Simulation summary

SrCaZrPbO6 (R3) / MS-PBEl / E_form -2.46 eV per atom